Computed values

Within transition-state theory on r2SCAN+rVV10 (no better than guessing on published processes), the initial uptake of MoF6 with no inhibitor on W(110), with half a layer of O in threefold hollows (2×1) versus amorphous Si3N4 with 4.3 NH2 and 4.3 NH per nm² (precursor at 10 Pa) (remark: this method missed its lab check on sticking probabilities; first steps on ideal surfaces, not a film's selectivity; one patch of a glass that a learned potential made; the slab has a lower form; this approach missed its lab check on selectivity) is found to have a log10 of the uptake rate on O-covered W over that on Si3N4 at 250 °C of 0.2.